Within DD-r2SCAN, the Nb_Hf–Hᵢ complex in monoclinic hafnia (total magnetization (μB): 1 for q = -1, 2 for q = -2, metastable minimum for q = -1) (remark: the pair isn't bound at some charges; the host also self-traps holes; such values missed their lab check) is found to have a full width at half maximum of the emission band at 0 K for hole capture at charge -2 of 0.56 eV.
Within HSE06, the C_Si–V_O complex in alpha-quartz silicon dioxide (total magnetization (μB): 0 for q = +2, 1 for q = +1, metastable minimum for q = +1) (remark: one charge is never the lowest (negative U); an unsure charge correction; such values missed their lab check) is found to have a PL FWHM (0 K, electron capture, initial charge +2) of 0.53 eV and a full width at half maximum of the emission band at 0 K for hole capture at charge +1 of 0.94 eV.